compound; case; method; remark; reaction energy per molecule (from the uncoated surface and the gas, negative if favourable) [eV]; work function of the uncoated surface [eV]
pristine (100) facet of Cu; ordered monolayer of the phosphonic acid C18H39O3P (R-PO(OH)2 → RPO3* + H2, R = octadecyl), areal density 5.26 nm⁻², 2-molecule supercell; BEEF-vdW on rev-vdW-DF2 geometries; not checked against measurements; -0.68; 4.74